First-principles data

monoclinic HfO2 (P21/c), W on Hf's site, net spin 2 μB at charge -2 and 1 μB at charge -3, in a metastable form at charge -2
functional: HISS
remark: one charge is never the lowest (negative U); the same atoms are lower as another defect; one vibration describes it poorly; such values missed their lab check
HR factor, q = -2, starting at the q = -3 geometry: 51
1D effective phonon energy ħΩ, charge -2, -2/-3 CCD: 26 meV
1D effective phonon energy ħΩ, charge -3, -2/-3 CCD: 31 meV